When the reaction Ru(tmm)(CO)3 → Ru(tmm)(CO)3* (between the inhibitors; Ru(tmm)(CO)3 = tricarbonyl(trimethylenemethane)ruthenium) at a full inhibitor layer of butanal (bound by butanal → C4H7O* + ½ H2; 4.0 per nm²), less one molecule per cell, on bare W(110) slab (1.48 nm² cell, gas at 10 Pa) is calculated with transition-state theory on r2SCAN+rVV10 (remark: not checked against measurements; from a constrained structure, not a true saddle; the inhibitors move aside, over an unknown barrier; the top may be a constrained point on the way into the layer; the top may be too high; with estimated vibrations), the log₁₀ of the Arrhenius prefactor for the surface reaction starting from the adsorbed state, in s⁻¹, at 250 °C is 13.5 and the log10 k_fwd (k_fwd in s⁻¹, adsorbed reactant) at 250 °C is 4.0.
When the reaction [C7H17NO2Si]H* + Hf(NMe2)4 → [C7H17NO2Si]Hf(NMe2)3* + HNMe2 (Hf(NMe2)4 = tetrakis(dimethylamido)hafnium) at a full inhibitor layer of (3-aminopropyl)triethoxysilane (bound by APTES + H* → SiC7H18NO2* + C2H6O; 1.7 per nm²), less one molecule per cell, on a-HfO2 slab with 6.7 surface OH per nm² (1.19 nm² cell, gas at 10 Pa) is calculated with transition-state theory on r2SCAN+rVV10 (remark: not checked against measurements; one patch of a glass that a learned potential made; the reference layer relaxed to a lower form; with estimated vibrations), the log₁₀ of the Arrhenius prefactor for the surface reaction starting from the adsorbed state, in s⁻¹, at 250 °C is 13.1 and the log10 k_fwd (k_fwd in s⁻¹, adsorbed reactant) at 250 °C is -3.2.
When the reaction Mo(CO)6 → MoC6O6* (in which its C bonds to the surface's N) on bare (100) face of TiN (1.16 nm² cell, gas at 10 Pa) is calculated with transition-state theory on r2SCAN+rVV10 (remark: this method missed its lab check on sticking probabilities; with estimated vibrations), the log₁₀ of the Arrhenius prefactor for the surface reaction starting from the adsorbed state, in s⁻¹, at 250 °C is 13.0 and the log10 k_fwd (k_fwd in s⁻¹, adsorbed reactant) at 250 °C is 5.6.
When the reaction Ru(dmpd)2 → Ru(dmpd)* + dmpd* (Ru(dmpd)2 = bis(2,4-dimethylpentadienyl)ruthenium) on bare Cu(111) slab (1.48 nm² cell, gas at 10 Pa) is calculated with transition-state theory on r2SCAN+rVV10 (remark: this method missed its lab check on sticking probabilities; from a constrained structure, not a true saddle; with estimated vibrations), the log₁₀ of the Arrhenius prefactor for the surface reaction starting from the adsorbed state, in s⁻¹, at 250 °C is 12.6 and the log10 k_fwd (k_fwd in s⁻¹, adsorbed reactant) at 250 °C is -0.6.
When the reaction [C12H28NSi]* + Ru(EtCp)2 → EtCp* + [C12H28NSi]Ru(EtCp)* (Ru(EtCp)2 = bis(ethylcyclopentadienyl)ruthenium) at a full inhibitor layer of (dimethylamino)dimethyl(octyl)silane (bound by SiMe2(nOct)(NMe2) → SiC12H28N* + ½ H2; 1.9 per nm²), less one molecule per cell, on bare Ru(0001) (1.57 nm² cell, gas at 10 Pa) is calculated with transition-state theory on r2SCAN+rVV10 (remark: not checked against measurements; a structure isn't fully relaxed; from a constrained structure, not a true saddle; the reference layer relaxed to a lower form; with estimated vibrations), the log₁₀ of the Arrhenius prefactor for the surface reaction starting from the adsorbed state, in s⁻¹, at 250 °C is 12.8 and the log10 k_fwd (k_fwd in s⁻¹, adsorbed reactant) at 250 °C is -26.5.
When the reaction Mo(PhEt)* + H2 → MoH(PhEt)* + H* (with that H on an atom that held the fragment) on amorphous WO3 with 4.1 OH per nm² (a model of tungsten's native oxide), carrying the product of Mo(PhEt)2 → Mo(PhEt)* + PhEt (1.46 nm² cell, gas at 10 Pa) is calculated with transition-state theory on r2SCAN+rVV10 (remark: not checked against measurements; a higher saddle may lie on the way; a lower path may exist; a spin crossing wasn't calculated; one patch of a glass that a learned potential made; the precursor's own reaction is doubtful; with estimated vibrations), the log₁₀ of the Arrhenius prefactor for the surface reaction starting from the adsorbed state, in s⁻¹, at 250 °C is 12.6 and the log10 k_fwd (k_fwd in s⁻¹, adsorbed reactant) at 250 °C is 2.4.
When the reaction O-H* + Ru(dmbd)(CO)3 → O-Ru(CO)3(dmbd·H)* (Ru(dmbd)(CO)3 = tricarbonyl(2,3-dimethylbutadiene)ruthenium) on NH2/OH/NH-terminated amorphous Si2N2O (1.7, 3.4 and 3.4 groups/nm², respectively) (1.18 nm² cell, gas at 10 Pa) is calculated with transition-state theory on r2SCAN+rVV10 (remark: this method missed its lab check on sticking probabilities; its edge-sharing tetrahedra may be unusually reactive; one patch of a glass that a learned potential made; the slab has a lower form; with estimated vibrations), the log₁₀ of the Arrhenius prefactor for the surface reaction starting from the adsorbed state, in s⁻¹, at 250 °C is 13.2 and the log10 k_fwd (k_fwd in s⁻¹, adsorbed reactant) at 250 °C is -7.8.
We ran transition-state theory on r2SCAN+rVV10 on the reaction Ru(EtCp)2 → C14H17Ru* + H* (by C-H scission; Ru(EtCp)2 = bis(ethylcyclopentadienyl)ruthenium) at a full inhibitor layer of aniline (bound by aniline → C6H6N* + H*; 2.7 per nm²), less one molecule per cell, on bare NiSi(010), in the setting Pnma, whose b is the shortest axis (1.13 nm² cell, gas at 10 Pa) (remark: not checked against measurements; crowded by its periodic images; the slab has a lower form; with estimated vibrations) and found that its log₁₀ of the Arrhenius prefactor for the surface reaction starting from the adsorbed state, in s⁻¹, at 250 °C is 13.0 and its log10 k_fwd (k_fwd in s⁻¹, adsorbed reactant) at 250 °C is 0.9.
When the reaction Ru(cymene)(chd) → Ru(cymene)* + chd (Ru(cymene)(chd) = (1,3-cyclohexadiene)(p-cymene)ruthenium) on amorphous Ta2O5 with 4.7 OH per nm² (1.27 nm² cell, gas at 10 Pa) is calculated with transition-state theory on r2SCAN+rVV10 (remark: this method missed its lab check on sticking probabilities; a lower path may exist; one patch of a glass that a learned potential made; the slab has a lower form; with estimated vibrations), the log₁₀ of the Arrhenius prefactor for the surface reaction starting from the adsorbed state, in s⁻¹, at 250 °C is 12.0 and the log10 k_fwd (k_fwd in s⁻¹, adsorbed reactant) at 250 °C is -11.0.
When the reaction O-H* + HfCp(NMe2)3 → O-Hf(C5H5)(NMe2)2* + HNMe2 (HfCp(NMe2)3 = (cyclopentadienyl)tris(dimethylamido)hafnium) at a full inhibitor layer of CF3COOH (bound by CF3COOH + OH* → C2O2F3* + H2O; 3.4 per nm²), less one molecule per cell, on amorphous SiO2 with 4.1 OH per nm² (1.45 nm² cell, gas at 10 Pa) is calculated with transition-state theory on r2SCAN+rVV10 (remark: not checked against measurements; one patch of a glass that a learned potential made; the slab has a lower form; with estimated vibrations), the log₁₀ of the Arrhenius prefactor for the surface reaction starting from the adsorbed state, in s⁻¹, at 250 °C is 11.6, the log10 k_fwd (k_fwd in s⁻¹, adsorbed reactant) at 250 °C is 12.5, the log10 of the back-reaction rate constant in s⁻¹ at 250 °C is 11.2 and the log10 γ (γ = reaction probability per collision) at 250 °C is -0.3.
We ran transition-state theory on r2SCAN+rVV10 on the reaction CoCp2 → Co(C5H5)* + C5H5* (CoCp2 = bis(cyclopentadienyl)cobalt) on bare Mo(110) (1.12 nm² cell, gas at 10 Pa) (remark: this method missed its lab check on sticking probabilities; crowded by its periodic images; from a constrained structure, not a true saddle; the adsorbed molecule has a nearly broken bond; with estimated vibrations) and found that its log₁₀ of the Arrhenius prefactor for the surface reaction starting from the adsorbed state, in s⁻¹, at 250 °C is 13.2 and its log10 k_fwd (k_fwd in s⁻¹, adsorbed reactant) at 250 °C is -1.5.
We ran transition-state theory on r2SCAN+rVV10 on the reaction [C5H4N]H* + Ru(EtCp)2 → [C5H4N]Ru(EtCp)* + EtCpH (Ru(EtCp)2 = bis(ethylcyclopentadienyl)ruthenium) at a full inhibitor layer of pyridine (bound by pyridine → C5H4N* + H*; 2.0 per nm²) on native oxide of molybdenum, modeled as amorphous MoO3 with 4.1 OH per nm² (1.46 nm² cell, gas at 10 Pa) (remark: not checked against measurements; a structure isn't fully relaxed; from a constrained structure, not a true saddle; its electronic state is in doubt; one patch of a glass that a learned potential made; with estimated vibrations) and found that its log₁₀ of the Arrhenius prefactor for the surface reaction starting from the adsorbed state, in s⁻¹, at 250 °C is 14.1 and its log10 k_fwd (k_fwd in s⁻¹, adsorbed reactant) at 250 °C is -15.2.